compound  space group  case  theory  reductive stability limit versus aluminum metal [V]  first-step Al uptake capacity [mAh/g]
InScAu2S4  P2/m  metal: Al  r2SCAN  0.91  47